DFT results

Compound; Space group; Theory; Result
AuHgCd2; #139; r²SCAN; "spin polarization of the current (negative for minority spin) 0.00 %; smallest principal value of the plasma frequency tensor 8.59 eV; largest plasma energy ħω_p along any direction 8.68 eV; ρ0λ 10.0 10⁻¹⁶ Ω m²; product of bulk resistivity and mean free path along the most favourable axis 9.8 10⁻¹⁶ Ω m²; ρ0λ along the worst transport axis 10.1 10⁻¹⁶ Ω m²"
La5Rh3; #62; r²SCAN; "spin polarization of the current (negative for minority spin) 0.00 %; smallest principal value of the plasma frequency tensor 1.55 eV; largest plasma energy ħω_p along any direction 1.82 eV; ρ0λ 39.0 10⁻¹⁶ Ω m²; product of bulk resistivity and mean free path along the most favourable axis 34.2 10⁻¹⁶ Ω m²; ρ0λ along the worst transport axis 45.4 10⁻¹⁶ Ω m²"
LiGe; #63; r²SCAN; "spin polarization of the current (negative for minority spin) 0.00 %; smallest principal value of the plasma frequency tensor 3.57 eV; largest plasma energy ħω_p along any direction 9.36 eV; ρ0λ 14.5 10⁻¹⁶ Ω m²; product of bulk resistivity and mean free path along the most favourable axis 7.5 10⁻¹⁶ Ω m²; ρ0λ along the worst transport axis 30.9 10⁻¹⁶ Ω m²"
BiAlSe2; #166; r2SCAN+rVV10; "spin polarization of the current (negative for minority spin) 0.00 %; RMS Fermi velocity vF,rms 12.62 10⁵ m/s; smallest principal value of the plasma frequency tensor 0.71 eV; ρ0λ 29.6 10⁻¹⁶ Ω m²; product of bulk resistivity and mean free path along the most favourable axis 19.9 10⁻¹⁶ Ω m²; plasma frequency ωp along a 5.60 eV"
GeTaS3; Pnma; r²SCAN; "spin polarization of the current (negative for minority spin) 0.00 %; smallest principal value of the plasma frequency tensor 0.72 eV; largest plasma energy ħω_p along any direction 3.74 eV; ρ0λ 39.0 10⁻¹⁶ Ω m²; product of bulk resistivity and mean free path along the most favourable axis 14.6 10⁻¹⁶ Ω m²; ρ0λ along the worst transport axis 293.9 10⁻¹⁶ Ω m²"
Ag3Ge; #59; r²SCAN; "spin polarization of the current (negative for minority spin) 0.00 %; smallest principal value of the plasma frequency tensor 5.76 eV; largest plasma energy ħω_p along any direction 6.37 eV; ρ0λ 13.3 10⁻¹⁶ Ω m²; product of bulk resistivity and mean free path along the most favourable axis 12.4 10⁻¹⁶ Ω m²; ρ0λ along the worst transport axis 14.2 10⁻¹⁶ Ω m²"
SnNb2O5F; #25; r²SCAN; "spin polarization of the current (negative for minority spin) 0.00 %; smallest principal value of the plasma frequency tensor 2.00 eV; largest plasma energy ħω_p along any direction 3.02 eV; ρ0λ 30.2 10⁻¹⁶ Ω m²; product of bulk resistivity and mean free path along the most favourable axis 25.4 10⁻¹⁶ Ω m²; ρ0λ along the worst transport axis 47.8 10⁻¹⁶ Ω m²"
Ag3Zn5Al3; P3m1; r²SCAN; "spin polarization of the current (negative for minority spin) 0.00 %; smallest principal value of the plasma frequency tensor 6.76 eV; largest plasma energy ħω_p along any direction 7.30 eV; ρ0λ 11.2 10⁻¹⁶ Ω m²; product of bulk resistivity and mean free path along the most favourable axis 11.0 10⁻¹⁶ Ω m²; ρ0λ along the worst transport axis 11.7 10⁻¹⁶ Ω m²"
CaHf3S6; R-3; r2SCAN+rVV10; "spin polarization of the current (negative for minority spin) 0.00 %; RMS Fermi velocity vF,rms 5.44 10⁵ m/s; smallest principal value of the plasma frequency tensor 0.45 eV; ρ0λ 23.1 10⁻¹⁶ Ω m²; product of bulk resistivity and mean free path along the most favourable axis 15.5 10⁻¹⁶ Ω m²; plasma frequency ωp along a 4.17 eV"
SbTe3; Im-3m; r2SCAN+rVV10; "spin polarization of the current (negative for minority spin) 0.00 %; RMS Fermi velocity vF,rms 13.73 10⁵ m/s; smallest principal value of the plasma frequency tensor 9.39 eV; ρ0λ 8.0 10⁻¹⁶ Ω m²; product of bulk resistivity and mean free path along the most favourable axis 8.0 10⁻¹⁶ Ω m²; ρ0λ along the worst transport axis 8.0 10⁻¹⁶ Ω m²"
Rb3KBi4O12; #123; r²SCAN; "spin polarization of the current (negative for minority spin) 0.00 %; smallest principal value of the plasma frequency tensor 2.47 eV; largest plasma energy ħω_p along any direction 2.50 eV; ρ0λ 34.1 10⁻¹⁶ Ω m²; product of bulk resistivity and mean free path along the most favourable axis 32.8 10⁻¹⁶ Ω m²; ρ0λ along the worst transport axis 37.1 10⁻¹⁶ Ω m²"
Tb3HfS6; #11; r2SCAN+rVV10; "spin polarization of the current (negative for minority spin) 0.00 %; RMS Fermi velocity vF,rms 2.34 10⁵ m/s; smallest principal value of the plasma frequency tensor 0.69 eV; ρ0λ 68.6 10⁻¹⁶ Ω m²; product of bulk resistivity and mean free path along the most favourable axis 36.0 10⁻¹⁶ Ω m²; ρ0λ along the worst transport axis 264.8 10⁻¹⁶ Ω m²"
Cu5ZnSi; #123; r²SCAN; "spin polarization of the current (negative for minority spin) 0.00 %; smallest principal value of the plasma frequency tensor 6.62 eV; largest plasma energy ħω_p along any direction 7.84 eV; ρ0λ 9.2 10⁻¹⁶ Ω m²; product of bulk resistivity and mean free path along the most favourable axis 8.5 10⁻¹⁶ Ω m²; ρ0λ along the worst transport axis 11.0 10⁻¹⁶ Ω m²"
AlGe2; #51; r²SCAN; "spin polarization of the current (negative for minority spin) 0.00 %; smallest principal value of the plasma frequency tensor 1.50 eV; largest plasma energy ħω_p along any direction 4.85 eV; ρ0λ 29.3 10⁻¹⁶ Ω m²; product of bulk resistivity and mean free path along the most favourable axis 20.8 10⁻¹⁶ Ω m²; ρ0λ along the worst transport axis 156.9 10⁻¹⁶ Ω m²"
BiTe; Fm-3m; r2SCAN+rVV10; "spin polarization of the current (negative for minority spin) 0.00 %; RMS Fermi velocity vF,rms 14.36 10⁵ m/s; smallest principal value of the plasma frequency tensor 10.37 eV; ρ0λ 6.7 10⁻¹⁶ Ω m²; product of bulk resistivity and mean free path along the most favourable axis 6.7 10⁻¹⁶ Ω m²; ρ0λ along the worst transport axis 6.7 10⁻¹⁶ Ω m²"
Zr5Sn3S; P63/mcm; r²SCAN; "spin polarization of the current (negative for minority spin) 0.00 %; smallest principal value of the plasma frequency tensor 2.02 eV; largest plasma energy ħω_p along any direction 3.09 eV; ρ0λ 32.3 10⁻¹⁶ Ω m²; product of bulk resistivity and mean free path along the most favourable axis 20.7 10⁻¹⁶ Ω m²; ρ0λ along the worst transport axis 44.9 10⁻¹⁶ Ω m²"
Au3Sn; #59; r2SCAN+rVV10; "spin polarization of the current (negative for minority spin) 0.00 %; RMS Fermi velocity vF,rms 10.67 10⁵ m/s; smallest principal value of the plasma frequency tensor 5.98 eV; ρ0λ 13.6 10⁻¹⁶ Ω m²; product of bulk resistivity and mean free path along the most favourable axis 12.1 10⁻¹⁶ Ω m²; ρ0λ along the worst transport axis 15.9 10⁻¹⁶ Ω m²"
Sr2TiTaO6; #225; r2SCAN+rVV10; "spin polarization of the current (negative for minority spin) 0.00 %; RMS Fermi velocity vF,rms 5.27 10⁵ m/s; smallest principal value of the plasma frequency tensor 3.58 eV; ρ0λ 20.2 10⁻¹⁶ Ω m²; product of bulk resistivity and mean free path along the most favourable axis 20.2 10⁻¹⁶ Ω m²; ρ0λ along the worst transport axis 20.2 10⁻¹⁶ Ω m²"
Dy6MgSc2HfS14; #6; r2SCAN+rVV10; "spin polarization of the current (negative for minority spin) 0.00 %; RMS Fermi velocity vF,rms 3.57 10⁵ m/s; smallest principal value of the plasma frequency tensor 0.46 eV; ρ0λ 67.4 10⁻¹⁶ Ω m²; product of bulk resistivity and mean free path along the most favourable axis 25.5 10⁻¹⁶ Ω m²; ρ0λ along the worst transport axis 522.4 10⁻¹⁶ Ω m²"
Sn4Sb3; #166; r²SCAN; "spin polarization of the current (negative for minority spin) 0.00 %; smallest principal value of the plasma frequency tensor 4.12 eV; largest plasma energy ħω_p along any direction 6.11 eV; ρ0λ 18.2 10⁻¹⁶ Ω m²; product of bulk resistivity and mean free path along the most favourable axis 15.3 10⁻¹⁶ Ω m²; ρ0λ along the worst transport axis 29.2 10⁻¹⁶ Ω m²"
HoScGa; Pnma; r²SCAN; "spin polarization of the current (negative for minority spin) 41 %; smallest principal value of the plasma frequency tensor 1.65 eV; largest plasma energy ħω_p along any direction 2.67 eV; ρ0λ 31.9 10⁻¹⁶ Ω m²; product of bulk resistivity and mean free path along the most favourable axis 20.4 10⁻¹⁶ Ω m²; ρ0λ along the worst transport axis 48.4 10⁻¹⁶ Ω m²"
ScZr3C4; #221; r²SCAN; "spin polarization of the current (negative for minority spin) 0.00 %; smallest principal value of the plasma frequency tensor 4.92 eV; largest plasma energy ħω_p along any direction 4.92 eV; ρ0λ 13.7 10⁻¹⁶ Ω m²; product of bulk resistivity and mean free path along the most favourable axis 13.7 10⁻¹⁶ Ω m²; ρ0λ along the worst transport axis 13.7 10⁻¹⁶ Ω m²"
LaMgSb2; #57; r²SCAN; "spin polarization of the current (negative for minority spin) 0.00 %; smallest principal value of the plasma frequency tensor 0.82 eV; maximum plasma frequency (r2SCAN) 5.01 eV; ρ0λ 50.1 10⁻¹⁶ Ω m²; product of bulk resistivity and mean free path along the most favourable axis 21.0 10⁻¹⁶ Ω m²; ρ0λ along the worst transport axis 279.6 10⁻¹⁶ Ω m²"
Sc13Os3Te8; #118; r2SCAN+rVV10; "spin polarization of the current (negative for minority spin) 0.00 %; RMS Fermi velocity vF,rms 1.47 10⁵ m/s; smallest principal value of the plasma frequency tensor 0.70 eV; ρ0λ 71.7 10⁻¹⁶ Ω m²; product of bulk resistivity and mean free path along the most favourable axis 61.3 10⁻¹⁶ Ω m²; ρ0λ along the worst transport axis 108.4 10⁻¹⁶ Ω m²"
SbSe2; #164; r2SCAN+rVV10; "spin polarization of the current (negative for minority spin) 0.00 %; RMS Fermi velocity vF,rms 5.29 10⁵ m/s; smallest principal value of the plasma frequency tensor 2.95 eV; ρ0λ 19.4 10⁻¹⁶ Ω m²; product of bulk resistivity and mean free path along the most favourable axis 16.8 10⁻¹⁶ Ω m²; ρ0λ along the worst transport axis 27.9 10⁻¹⁶ Ω m²"
YPdGa2; #63; r²SCAN; "spin polarization of the current (negative for minority spin) 0.00 %; smallest principal value of the plasma frequency tensor 4.31 eV; largest plasma energy ħω_p along any direction 4.62 eV; ρ0λ 15.9 10⁻¹⁶ Ω m²; product of bulk resistivity and mean free path along the most favourable axis 13.8 10⁻¹⁶ Ω m²; ρ0λ along the worst transport axis 17.6 10⁻¹⁶ Ω m²"
CsNa4Ba; #216; r²SCAN; "spin polarization of the current (negative for minority spin) 0.00 %; smallest principal value of the plasma frequency tensor 1.70 eV; largest plasma energy ħω_p along any direction 1.70 eV; ρ0λ 61.0 10⁻¹⁶ Ω m²; product of bulk resistivity and mean free path along the most favourable axis 61.0 10⁻¹⁶ Ω m²; ρ0λ along the worst transport axis 61.0 10⁻¹⁶ Ω m²"
SnTa2Se4; #166; r²SCAN; "spin polarization of the current (negative for minority spin) 0.00 %; smallest principal value of the plasma frequency tensor 2.42 eV; largest plasma energy ħω_p along any direction 3.99 eV; ρ0λ 19.7 10⁻¹⁶ Ω m²; product of bulk resistivity and mean free path along the most favourable axis 15.2 10⁻¹⁶ Ω m²; ρ0λ along the worst transport axis 48.3 10⁻¹⁶ Ω m²"
ScMoN2; P63/mmc; r²SCAN; "spin polarization of the current (negative for minority spin) 0.00 %; smallest principal value of the plasma frequency tensor 3.90 eV; largest plasma energy ħω_p along any direction 4.38 eV; ρ0λ 8.9 10⁻¹⁶ Ω m²; product of bulk resistivity and mean free path along the most favourable axis 8.2 10⁻¹⁶ Ω m²; ρ0λ along the worst transport axis 10.5 10⁻¹⁶ Ω m²"
V3C2P; P63/mmc; r²SCAN; "spin polarization of the current (negative for minority spin) 0.00 %; smallest principal value of the plasma frequency tensor 4.33 eV; largest plasma energy ħω_p along any direction 4.75 eV; ρ0λ 9.1 10⁻¹⁶ Ω m²; product of bulk resistivity and mean free path along the most favourable axis 8.6 10⁻¹⁶ Ω m²; ρ0λ along the worst transport axis 9.4 10⁻¹⁶ Ω m²"
Ge4S5; #87; r2SCAN+rVV10; "spin polarization of the current (negative for minority spin) 0.00 %; RMS Fermi velocity vF,rms 6.68 10⁵ m/s; smallest principal value of the plasma frequency tensor 3.59 eV; ρ0λ 18.8 10⁻¹⁶ Ω m²; product of bulk resistivity and mean free path along the most favourable axis 12.1 10⁻¹⁶ Ω m²; ρ0λ along the worst transport axis 25.9 10⁻¹⁶ Ω m²"
Sb4Te5; #164; r²SCAN; "spin polarization of the current (negative for minority spin) 0.00 %; smallest principal value of the plasma frequency tensor 5.02 eV; largest plasma energy ħω_p along any direction 6.49 eV; ρ0λ 13.3 10⁻¹⁶ Ω m²; product of bulk resistivity and mean free path along the most favourable axis 11.8 10⁻¹⁶ Ω m²; ρ0λ along the worst transport axis 17.8 10⁻¹⁶ Ω m²"